Calculated properties

With HLE17, we obtain for ZnAt2 [P42/nmc, No. 137] a conduction-band effective mass of 0.24 mₑ.
With DFT (r2SCAN), we obtain for ZnCu2SiS2Se2 [Fmm2, No. 42] (P = 6 GPa) (remark: without LO-TO splitting) a maximum zone-center phonon frequency (no LO-TO splitting) of 495 cm⁻¹.
With DFT (LDA), we obtain for Lu2SSe2 [Immm, No. 71] a directional harmonic mean hole mass ⟨1/m_h*⟩⁻¹ of 0.309 mₑ, a shear modulus (VRH average) of 34.28 GPa, a Hill-averaged Young's modulus of 84.97 GPa, a ν_VRH of 0.239 and an isotropic aggregate V_P of 3.666 km s⁻¹.
Calculations on MgSe2 [R-3m, No. 166] ((0001) biaxial strain, ε = +2.4%) with hybrid DFT (HSE06) yield a mean atomic volume of 26 Å³/atom.